* Sn2HfSe5S (space group Cm), on the lattice of Sn2PtSe5S: HSE06+D3(BJ) computed direct gap Eg,dir 1.327 eV
* PbSnSb2O8 (space group C2/m): HSE06 hybrid DFT computed direct gap Eg,dir 3.052 eV
* Ca3Cu2Cd2P4 (space group No. 164): r2SCAN meta-GGA bulk modulus B0 70 GPa
* Sc5Co4Sn (space group No. 123): LDA (VWN) electronic density of states near the Fermi level (within about 0.2 eV) 0.577 states/eV per atom, maximum local spin moment 0.000 μB
* HfSi3C4 (space group No. 38), Imm2 ordered phase, 42% dissimilar pairs: AK13 strong optical absorption onset E_onset at 10 μm⁻¹ 3.252 eV, reflectance R at λ = 589 nm 25.88 %, RI at 589 nm 3.071, Im(ñ) at 589 nm 0.000, RI at 193 nm 2.820, Im(ñ) at 193 nm 1.905
* Y2ScIrAl3Sn2 (space group No. 38): GGA-PBEsol volume per atom 21 A^3/atom
* MgPt6Ga (space group No. 123): GGA-PBEsol bulk modulus B0 230 GPa
* Cu3Au-type HfPt3: rSCAN electronic density of states near the Fermi level (within about 0.2 eV) 0.064 states/eV per atom